Computed values

first transition state in the aqueous cleavage of the Ge-O bond of Ge(GeH3)2(OH)-OGeH3 (a cluster model of germanium's native oxide) by acid hydrolysis with H3O⁺, 3 further explicit waters, etchant at 1 mol/L, associative path; at this point: Ge-O forms by ωB97M-V/SMD//B3LYP-D4 → Ge(central)–O(leaving) Wiberg index 0.59, IAO charge on the central Ge atom 0.88 e, intrinsic atomic orbital (IAO) charge of the departing oxygen -0.76 e, Ge-O Wiberg bond order (forming bond) 0.05
third intermediate in breaking the Ge-O bond of the GeO2 model cluster Ge(OGeH3)2(OH)-OGeH3 with HF in water, 3 further explicit waters, etchant at 1 mol/L, associative path; at this point: adduct by ωB97M-V/SMD//B3LYP-D4 → Ge(central)–O(leaving) Wiberg index 0.41, IAO charge on the central Ge atom 1.75 e, intrinsic atomic orbital (IAO) charge of the departing oxygen -0.78 e, WBI of the newly formed Ge–F bond 0.49